Task: estimate the DFT-HSE06 result for AuAsO4 (C2/c).
Answer: calculated energy gap 3.72 eV

Q: What does DFT-HSE06 give for MgTlP (R-3m, no. 166)?
A: The calculated energy gap is 0.00 eV.

Q: What does DFT-HSE06 give for YNiO3 (R-3c, no. 167)?
A: The calculated energy gap is 0.00 eV.

Q: What does DFT-r2SCAN give for Ni5Zn2Ga (I4/mmm, no. 139)?
A: The calculated energy gap is 0.00 eV.

Q: What does DFT-HSE06 give for Rb3BaZn2F9 (P-3m1)?
A: The calculated energy gap is 6.68 eV.

Task: estimate the DFT-HSE06 result for Pt(NH3)2(OH)Cl·H2O (P21/c).
Answer: calculated energy gap 4.64 eV

Task: estimate the DFT-HSE06 result for Ba2Cu2Te2S (C2/m, no. 12).
Answer: calculated energy gap 1.65 eV

Task: estimate the DFT-r2SCAN result for Ti2WNi (P4/mmm, no. 123).
Answer: calculated energy gap 0.00 eV

Q: What does DFT-r2SCAN give for LuTiSi (P4/nmm, no. 129)?
A: The calculated energy gap is 0.00 eV.

Q: What does GW (G0W0@r²SCAN) give for GeAs4Se8 (F-43m, no. 216)?
A: The calculated energy gap is 0.94 eV.

Q: What does r²SCAN+rVV10 give for TlGdSe4 (P4/nbm, no. 125)?
A: The calculated energy gap is 0.73 eV.

Q: What does DFT-HSE06 give for Ca6AsN2I3 (C2/m, no. 12)?
A: The calculated energy gap is 2.84 eV.

Q: What does DFT-HSE06 give for Ba3SrTa2O9 (P63/m)?
A: The calculated energy gap is 5.72 eV.

Task: estimate the r²SCAN+rVV10 result for LaPtI (P-3m1, no. 164).
Answer: calculated energy gap 1.22 eV

Q: What does r²SCAN+rVV10 give for RbNaB2Br8 (R-3, no. 148)?
A: The calculated energy gap is 5.22 eV.

Task: estimate the DFT-r2SCAN result for PdAg2Au (F-43m, no. 216).
Answer: calculated energy gap 0.00 eV

Task: estimate the DFT-HSE06 result for RbMnTc2O8 (P-3, no. 147).
Answer: calculated energy gap 0.00 eV

Q: What does DFT-HSE06 give for Pa2VO6 (Pnnm, no. 58)?
A: The calculated energy gap is 1.76 eV.

Task: estimate the DFT-HSE06 result for CsAgCu2S2 (C2/m).
Answer: calculated energy gap 2.65 eV

Task: estimate the DFT-HSE06 result for RaFeAtO6 (P312, no. 149).
Answer: calculated energy gap 1.90 eV

Q: What does DFT-HSE06 give for Pd3Pt (I4/mmm, no. 139)?
A: The calculated energy gap is 0.00 eV.

Q: What does DFT-HSE06 give for MoOSeCl7 (P-1, no. 2)?
A: The calculated energy gap is 2.66 eV.

Q: What does DFT-HSE06 give for ZrTiN (Pmmn, no. 59)?
A: The calculated energy gap is 0.00 eV.

Q: What does DFT-r2SCAN give for Zr4ZnSnC2 (P-6m2, no. 187)?
A: The calculated energy gap is 0.00 eV.